According to DD-RSH-CAM with spin-orbit coupling, Mg2CdTeSe2 in Cmc21 has a calculated DD-RSH-CAM direct–fundamental gap difference E_g,dir − E_g of 0.00 eV.
At the DD-RSH-CAM level, coesite (silica) shows a calculated DD-RSH-CAM direct–fundamental gap difference E_g,dir − E_g of 0.20 eV.
According to DD-RSH-CAM with spin-orbit coupling, α-Ga4GeO8 in C2/m has a calculated DD-RSH-CAM direct–fundamental gap difference E_g,dir − E_g of 0.02 eV.
At the DD-RSH-CAM with spin-orbit coupling level, zircon-type yttrium orthovanadate shows a calculated DD-RSH-CAM direct–fundamental gap difference E_g,dir − E_g of 0.00 eV.
At the DD-RSH-CAM with spin-orbit coupling level, HfSiO4 (hafnium silicate) in No. 141 shows a calculated DD-RSH-CAM direct–fundamental gap difference E_g,dir − E_g of 0.42 eV.
At the DD-RSH-CAM with spin-orbit coupling level, Ag2MgIn2S5 in No. 20 shows a calculated DD-RSH-CAM direct–fundamental gap difference E_g,dir − E_g of 0.00 eV.
At the DD-RSH-CAM with spin-orbit coupling level, monazite-type lanthanum arsenate shows a calculated DD-RSH-CAM direct–fundamental gap difference E_g,dir − E_g of 0.11 eV.
According to DD-RSH-CAM with spin-orbit coupling, Ba2Hf3O8 in No. 12 has a calculated DD-RSH-CAM direct–fundamental gap difference E_g,dir − E_g of 0.10 eV.
At the DD-RSH-CAM with spin-orbit coupling level, Al6Ge5 in R-3c shows a calculated DD-RSH-CAM direct–fundamental gap difference E_g,dir − E_g of 0.31 eV.
According to DD-RSH-CAM with spin-orbit coupling, HgCd4S5 in No. 160 has a calculated DD-RSH-CAM direct–fundamental gap difference E_g,dir − E_g of 0.00 eV.
At the DD-RSH-CAM with spin-orbit coupling level, Ba3Hf2O7 in I4/mmm shows a calculated DD-RSH-CAM direct–fundamental gap difference E_g,dir − E_g of 0.11 eV.
According to DD-RSH-CAM with spin-orbit coupling, Mg2Te3O8 in No. 15 has a calculated DD-RSH-CAM direct–fundamental gap difference E_g,dir − E_g of 0.09 eV.
At the DD-RSH-CAM with spin-orbit coupling level, Sc2Zr5O13 in No. 146 shows a calculated DD-RSH-CAM direct–fundamental gap difference E_g,dir − E_g of 0.11 eV.
At the DD-RSH-CAM with spin-orbit coupling level, BaSrHfSnO6 in F-43m shows a calculated DD-RSH-CAM direct–fundamental gap difference E_g,dir − E_g of 0.00 eV.
At the DD-RSH-CAM with spin-orbit coupling level, MgZnSe2 in No. 31 shows a calculated DD-RSH-CAM direct–fundamental gap difference E_g,dir − E_g of 0.00 eV.
At the DD-RSH-CAM with spin-orbit coupling level, MgZn3Se4 in I-42m shows a calculated DD-RSH-CAM direct–fundamental gap difference E_g,dir − E_g of 0.00 eV.
At the DD-RSH-CAM with spin-orbit coupling level, Ba4AgAuO6 in Cmcm shows a calculated DD-RSH-CAM direct–fundamental gap difference E_g,dir − E_g of 0.06 eV.
According to DD-RSH-CAM with spin-orbit coupling, Ca3InP3 in No. 62 has a calculated DD-RSH-CAM direct–fundamental gap difference E_g,dir − E_g of 0.00 eV.
According to DD-RSH-CAM with spin-orbit coupling, BiGa2S4 in No. 126 has a calculated DD-RSH-CAM direct–fundamental gap difference E_g,dir − E_g of 0.23 eV.
According to DD-RSH-CAM with spin-orbit coupling, ZnAlPSe in No. 31 has a calculated DD-RSH-CAM direct–fundamental gap difference E_g,dir − E_g of 0.00 eV.
According to DD-RSH-CAM with spin-orbit coupling, Cu2MgSiTe4 in No. 121 has a calculated DD-RSH-CAM direct–fundamental gap difference E_g,dir − E_g of 0.11 eV.
At the DD-RSH-CAM level, alpha-sodium metavanadate in No. 15 shows a calculated DD-RSH-CAM direct–fundamental gap difference E_g,dir − E_g of 0.04 eV.
At the DD-RSH-CAM with spin-orbit coupling level, Cd2TiO4 in No. 55 shows a calculated DD-RSH-CAM direct–fundamental gap difference E_g,dir − E_g of 0.00 eV.
According to DD-RSH-CAM with spin-orbit coupling, SrZn2As2 in P-3m1 has a calculated DD-RSH-CAM direct–fundamental gap difference E_g,dir − E_g of 0.10 eV.
According to DD-RSH-CAM with spin-orbit coupling, Ag2In2Se3S in C2 has a calculated DD-RSH-CAM direct–fundamental gap difference E_g,dir − E_g of 0.00 eV.
At the DD-RSH-CAM with spin-orbit coupling level, Bi3SbS6 in No. 11 shows a calculated DD-RSH-CAM direct–fundamental gap difference E_g,dir − E_g of 0.09 eV.
According to DD-RSH-CAM, Sc3BO6 in Pnma has a calculated DD-RSH-CAM direct–fundamental gap difference E_g,dir − E_g of 0.22 eV.
According to DD-RSH-CAM with spin-orbit coupling, CuMgGaTe3 in No. 8 has a calculated DD-RSH-CAM direct–fundamental gap difference E_g,dir − E_g of 0.09 eV.
At the DD-RSH-CAM with spin-orbit coupling level, CsAsSe3 in P21 shows a calculated DD-RSH-CAM direct–fundamental gap difference E_g,dir − E_g of 0.01 eV.
At the DD-RSH-CAM with spin-orbit coupling level, SrCa2O3 in No. 164 shows a calculated DD-RSH-CAM direct–fundamental gap difference E_g,dir − E_g of 0.31 eV.
At the DD-RSH-CAM with spin-orbit coupling level, hexagonal InGaO3 shows a calculated DD-RSH-CAM direct–fundamental gap difference E_g,dir − E_g of 0.21 eV.
At the DD-RSH-CAM with spin-orbit coupling level, InSbSe3 in No. 62 shows a calculated DD-RSH-CAM direct–fundamental gap difference E_g,dir − E_g of 0.15 eV.